{"compound": "Mg₂Ti₃", "space_group": "R-3m, no. 166", "method": "LDA", "remark": "doubtful: it includes the strain energy of another functional's geometry", "E_f [eV/atom]": 0.30}
{"compound": "Ba₂CaF₆Sr₃", "space_group": "C2/m, no. 12", "method": "PET-MAD-S 1.6 (machine-learned potential)", "E_f [eV/atom]": -3.10}
{"compound": "KLiNaTe₄V", "space_group": "I-4, no. 82", "method": "SevenNet-l3i5 (machine-learned potential)", "E_f [eV/atom]": -0.66}
{"compound": "NbSi₄Ti", "space_group": "P-1, no. 2", "method": "MACE-MPA-0 (machine-learned potential)", "E_f [eV/atom]": -0.52}